{"compound": "an O vacancy near the interface of amorphous SiO2 on β-Ga2O3(-201)", "system": "0.9 Å into the β-Ga2O3 from interface 2, at a site bonded to 3 Ga", "method": "DFT-HSE06", "remark": "one site in one model; shallow levels aren't counted", "lowest-formation-energy charge state, EF at VBM of β-Ga2O3 [e]": 2, "favored defect charge state with the Fermi level at EC of β-Ga2O3 [e]": 0.00}